Computed values

[r2SCAN] ordered Cd0.5Zn0.5Se(11-20) surface (R3m, #160), 4.1 Å film: EA = 3.51 eV
[HSE06@PBE] Si(111) surface, 6.3 Å film, hydrogen-capped: calculated minimum direct band gap = 2.722 eV; vs measured: bulk Si (Fd-3m): smallest direct gap = 3.3 eV (approximate direct optical transition threshold)
[r2SCAN] cubic SrCl2, Ba incorporated on the Sr sublattice (Ba_{Sr}), 1 in 8: lattice parameter a = 7.040 Å, mean dopant-site bond length (CN = 8) = 3.126 Å, volume change per atom = 1.867 %
[MACE-MPA-0 (machine-learned potential)] Ni3Zn2Al(101) surface (P4/mmm, #123), 8.0 Å film: surface energy = 1.88 J m⁻²
[r2SCAN+rVV10] MgAg (R-3m, #166): N(E) within ~0.4 eV of EF = 0.282 states/eV per atom
[PBEsol] VS2 (P-3m1, #164), freestanding sheet, 2 layers: work function φ = 5.57 eV
[PBEsol] FeN (I-4m2), Se substituting for N, under +2.4% of biaxial strain in the (001) plane, 12.5% Se: N(E) within ~0.4 eV of EF = 0.780 states/eV per atom, spin polarisation near the Fermi level = -18.90 %, largest local spin magnetic moment μ_spin = 0.785 μB
[PBE+D4] GaAlS3 (P-1, #2): calculated largest spacing between adjacent energy levels near the Fermi level = 1.301 eV, calculated gap between the highest occupied and lowest unoccupied levels = 1.301 eV
[PBEsol] TaNb3N4O4 (Cm, #8): cell volume per atom = 13.4 Å³/atom
[r2SCAN+D4] Cd3SeTe2 (Imm2, #44): calculated minimum direct band gap = 0.939 eV
[PBE] Ni3Fe (I4/mmm, #139): N(E) within ~0.2 eV of EF = 1.017 states/eV per atom, mean magnitude of the group velocity on the Fermi surface = 2.366 10⁵ m/s, spin polarisation near the Fermi level = -68.50 %, largest local spin magnetic moment μ_spin = 2.826 μB; vs measured: Ni3Fe (Pm-3m): ordered moment = 3 μB (for Fe, ordered alloy, approximate value, neutron scattering)
[PBEsol] ZnSiN2 (P3m1, #156): bulk modulus K = 184 GPa
[PET-OMat-S (machine-learned potential)] Mg2Sc2InGaC4 (I-42m, #121): cell volume per atom = 15.6 Å³/atom
[PBE] GaAl2N3 (Cmc21, #36), neutral Al on the Ga site (Al_{Ga}), 24-atom cell: mean radial shift ⟨Δr⟩ of the defect's first neighbours (negative if inward) = -0.050 Å, maximum host-atom displacement Δr_max = 0.056 Å
[PBE+D4] NaCl-type RbH(110) surface, 8.4 Å film: surface energy = 0.33 J m⁻²
[LDA] beta-GaSe (P63/mmc), sheet, 2 layers: cleaving energy = 0.14 J m⁻²
[LDA] AgInSn(11-20) surface (P3m1, #156), 6.9 Å film: N(E) within ~0.2 eV of EF = 0.337 states/eV per atom
[r2SCAN] TiSiGe(001) surface (P2/c, #13), 6.0 Å film: surface energy = 1.69 J m⁻²
[r2SCAN+D4] Th2CeO6(001) surface (Immm, #71), 17.5 Å film: ionization potential (IP) = 4.63 eV
[revPBE] HfPtSe3Te, P incorporated on the Te sublattice (P_{Te}) (next to 1 Hf and 2 Pt) in a sheet, 16.7% P (remark: doubtful): work function φ = 4.89 eV
[PBE+D4] BaSrF2Cl2(110) surface (Imma, #74), 6.5 Å film (remark: doubtful: it includes the strain energy of another functional's geometry): surface energy = 0.53 J m⁻²
[PET-OMat-S (machine-learned potential)] Zn3P2S8 (P-4n2, #118), Ga incorporated on the Zn sublattice (Ga_{Zn}) (site 2 of 2), 1 in 6: substitution energy E_sub = 0.80 eV
[PBEsol] AlGa3Te2SeS, sheet: average nearest-neighbor distance ⟨dNN⟩ = 2.452 Å, out-of-plane distance between the outermost atoms = 5.208 Å, lattice parameter a = 3.872 Å, unit cell dimension b = 6.638 Å, average distance from Ga to its 4 nearest neighbors = 2.514 Å, average distance from Al to its 4 nearest neighbors = 2.514 Å
[RPBE] BiAsO4 (I41/a), (001) surface, 11.9 Å film: EA = 4.73 eV
[PBEsol] BaLiTeF (P4/nmm), (100) surface, 8.9 Å film: EA = 1.90 eV
[PBEsol] Ni3Sn2Bi2 (C2/m, #12): formation energy per atom = -0.12 eV atom⁻¹
[PBEsol] ZrGeSi (F222, #22): N(E) within ~0.4 eV of EF = 0.333 states/eV per atom
[PBEsol] Ti2PtNiSi2 (Pmn21, #31), neutral vacancy on the Pt sublattice (V_{Pt}), 24-atom cell, from the pure elements: ΔEf = 3.01 eV
[revTPSS] GeSb2Se4 (R3m, #160), freestanding sheet, 2 layers (remark: doubtful): work function φ = 4.47 eV
[PBE+D3] AlInGa4As6 (C222, #21): formation energy per atom = -0.34 eV atom⁻¹
[PBE] Fe4Ni (C2/m), (100) surface, 5.8 Å film: net magnetic moment μ = 2.36 μB per atom
[HSE06@PBE] InGaAl2S6 (Cm, #8): calculated minimum direct band gap = 2.579 eV